DFT results

bcc elemental tantalum, F interstitial migration, path: the lowest for long-range travel; GGA-PBEsol (remark: this method missed its lab check); migration volume (positive if pressure raises the barrier) 1.5 Å3; dE_m/dε for in-plane biaxial strain, (110) plane (ε > 0 in tension, min. over orientations) -25 meV/%; strain derivative of the migration barrier for biaxial strain in the (110) plane (tensile positive), maximum over orientations -5 meV/%; minimum strain derivative of the migration barrier over orientations, uniaxial stress along [100] (tensile strain positive) -14 meV/%; upper limit over orientations of the slope of hopping barrier versus tensile strain, uniaxial loading along [100] 13 meV/%
corundum (aluminum(III) oxide), Ru interstitial migration, path: the lowest for long-range travel within one plane, charge +1; r²SCAN (remark: a rival form or path lies close; not checked against measurements); migration volume (positive if pressure raises the barrier) 4.1 Å3
rock salt zirconium(III) nitride, vacancy-mediated S diffusion on the N sublattice, path: the lowest for long-range travel; GGA-PBEsol (remark: a rival form or path lies close; not checked against measurements); migration volume (positive if pressure raises the barrier) 3.9 Å3; dE_m/dε for in-plane biaxial strain, (001) plane (ε > 0 in tension, min. over orientations) -411 meV/%; strain derivative of the migration barrier for biaxial strain in the (001) plane (tensile positive), maximum over orientations 49 meV/%; minimum strain derivative of the migration barrier over orientations, uniaxial stress along [100] (tensile strain positive) -172 meV/%; upper limit over orientations of the slope of hopping barrier versus tensile strain, uniaxial loading along [100] 213 meV/%
Si (elemental silicon), Sn interstitial migration, path: the lowest for long-range travel, charge +2; HSE06 (remark: the same calculation in r2SCAN missed its lab check); migration volume (positive if pressure raises the barrier) -2.4 Å3; dE_m/dε for in-plane biaxial strain, (001) plane (ε > 0 in tension) 19 meV/%; minimum strain derivative of the migration barrier over orientations, uniaxial stress along [110] (tensile strain positive) -28 meV/%; upper limit over orientations of the slope of hopping barrier versus tensile strain, uniaxial loading along [110] 45 meV/%
4H-carborundum, vacancy-mediated B diffusion on the C sublattice, path: the lowest for long-range travel within one plane, charge +1; GGA-PBEsol (remark: a rival form or path lies close; not checked against measurements); migration volume (positive if pressure raises the barrier) 2.1 Å3; dE_m/dε for in-plane biaxial strain, (001) plane (ε > 0 in tension) -71 meV/%; minimum strain derivative of the migration barrier over orientations, uniaxial stress along [100] (tensile strain positive) -173 meV/%; upper limit over orientations of the slope of hopping barrier versus tensile strain, uniaxial loading along [100] 132 meV/%
bixbyite diindium trioxide, vacancy-mediated Mg diffusion on the In sublattice, path: the lowest for long-range travel, charge -4; r²SCAN (remark: the pair may not be bound; a rival form or path lies close; not checked against measurements); migration volume (positive if pressure raises the barrier) 2.8 Å3; dE_m/dε for in-plane biaxial strain, (001) plane (ε > 0 in tension, min. over orientations) -111 meV/%; strain derivative of the migration barrier for biaxial strain in the (001) plane (tensile positive), maximum over orientations 116 meV/%; minimum strain derivative of the migration barrier over orientations, uniaxial stress along [110] (tensile strain positive) -90 meV/%; upper limit over orientations of the slope of hopping barrier versus tensile strain, uniaxial loading along [110] 80 meV/%
cubic yttrium sesquioxide, Cl interstitial migration, path: the lowest for long-range travel, charge -1; GGA-PBEsol (remark: a rival form or path lies close; not checked against measurements); migration volume (positive if pressure raises the barrier) 2.3 Å3; dE_m/dε for in-plane biaxial strain, (001) plane (ε > 0 in tension, min. over orientations) -66 meV/%; strain derivative of the migration barrier for biaxial strain in the (001) plane (tensile positive), maximum over orientations 56 meV/%; minimum strain derivative of the migration barrier over orientations, uniaxial stress along [110] (tensile strain positive) -56 meV/%; upper limit over orientations of the slope of hopping barrier versus tensile strain, uniaxial loading along [110] 45 meV/%
hcp Co in P63/mmc, He migration by the interstitial mechanism, path: the lowest for long-range travel; GGA-PBEsol (remark: a rival form or path lies close; the same calculation in RPBE missed its lab check); migration volume (positive if pressure raises the barrier) 0.6 Å3; dE_m/dε for in-plane biaxial strain, (001) plane (ε > 0 in tension) 39 meV/%; minimum strain derivative of the migration barrier over orientations, uniaxial stress along [100] (tensile strain positive) -3 meV/%; upper limit over orientations of the slope of hopping barrier versus tensile strain, uniaxial loading along [100] 19 meV/%
Al (aluminium), vacancy-mediated Ag diffusion on the Al sublattice, path: the lowest for long-range travel; r²SCAN (remark: the same calculation in PBEsol missed its lab check); migration volume (positive if pressure raises the barrier) 3.8 Å3; dE_m/dε for in-plane biaxial strain, (111) plane (ε > 0 in tension, min. over orientations) -28 meV/%; strain derivative of the migration barrier for biaxial strain in the (111) plane (tensile positive), maximum over orientations -22 meV/%; minimum strain derivative of the migration barrier over orientations, uniaxial stress along [100] (tensile strain positive) -52 meV/%; upper limit over orientations of the slope of hopping barrier versus tensile strain, uniaxial loading along [100] 15 meV/%
rutile germanium(IV) oxide, vacancy-mediated Si diffusion on the Ge sublattice, path: the lowest for long-range travel along one line, charge -4; GGA-PBEsol (remark: a rival form or path lies close; not checked against measurements); migration volume (positive if pressure raises the barrier) 6.3 Å3; dE_m/dε for in-plane biaxial strain, (001) plane (ε > 0 in tension) -158 meV/%; strain derivative of the migration barrier for uniaxial stress along [100] (tensile strain positive) -39 meV/%
GaAs (gallium monoarsenide), Ge interstitial migration, path: the lowest for long-range travel, charge +2; r²SCAN (remark: this method missed its lab check); migration volume (positive if pressure raises the barrier) 9.3 Å3; dE_m/dε for in-plane biaxial strain, (001) plane (ε > 0 in tension, min. over orientations) -57 meV/%; strain derivative of the migration barrier for biaxial strain in the (001) plane (tensile positive), maximum over orientations -31 meV/%; minimum strain derivative of the migration barrier over orientations, uniaxial stress along [110] (tensile strain positive) -71 meV/%; upper limit over orientations of the slope of hopping barrier versus tensile strain, uniaxial loading along [110] 16 meV/%
Ge (germanium), K interstitial migration, path: the lowest for long-range travel, charge +1; GGA-PBEsol (remark: the same calculation in r2SCAN missed its lab check); migration volume (positive if pressure raises the barrier) 4.4 Å3; dE_m/dε for in-plane biaxial strain, (001) plane (ε > 0 in tension) -22 meV/%; minimum strain derivative of the migration barrier over orientations, uniaxial stress along [110] (tensile strain positive) -67 meV/%; upper limit over orientations of the slope of hopping barrier versus tensile strain, uniaxial loading along [110] 46 meV/%
diamond (carbon), S interstitial migration, path: the lowest for long-range travel, charge 0; HSE06 (remark: the same calculation in r2SCAN missed its lab check); migration volume (positive if pressure raises the barrier) 1.3 Å3; dE_m/dε for in-plane biaxial strain, (001) plane (ε > 0 in tension, min. over orientations) -96 meV/%; strain derivative of the migration barrier for biaxial strain in the (001) plane (tensile positive), maximum over orientations -56 meV/%; minimum strain derivative of the migration barrier over orientations, uniaxial stress along [110] (tensile strain positive) -265 meV/%; upper limit over orientations of the slope of hopping barrier versus tensile strain, uniaxial loading along [110] 209 meV/%
CuAu-I ordered InGaAs$_2$, vacancy-mediated Sb diffusion on the As sublattice, an ordered alloy, path: the lowest for long-range travel, charge +1; r²SCAN (remark: a rival form or path lies close; not checked against measurements); migration volume (positive if pressure raises the barrier) 0.3 Å3; dE_m/dε for in-plane biaxial strain, (001) plane (ε > 0 in tension) 73 meV/%; minimum strain derivative of the migration barrier over orientations, for tensile strain under uniaxial stress along [100] of the tetragonal cell -8 meV/%; max. dE_m/dε over orientations (uniaxial stress ∥ [100], tetragonal cell, tensile ε > 0) 79 meV/%
GaN (gallium mononitride), Cl interstitial migration, path: the lowest for long-range travel, charge +1; GGA-PBEsol (remark: a rival form or path lies close; not checked against measurements); migration volume (positive if pressure raises the barrier) 1.7 Å3; dE_m/dε for in-plane biaxial strain, (001) plane (ε > 0 in tension) -215 meV/%; minimum strain derivative of the migration barrier over orientations, uniaxial stress along [100] (tensile strain positive) -115 meV/%; upper limit over orientations of the slope of hopping barrier versus tensile strain, uniaxial loading along [100] 15 meV/%
monoclinic hafnium(IV) oxide in P2$_1$/c, H interstitial migration, path: the lowest for long-range travel within one plane, charge +1; HSE06 (remark: a rival form or path lies close; not checked against measurements); migration volume (positive if pressure raises the barrier) 1.1 Å3; dE_m/dε for in-plane biaxial strain, (001) plane (ε > 0 in tension) -2 meV/%; strain derivative of the migration barrier for uniaxial stress along [100] (tensile strain positive) 5 meV/%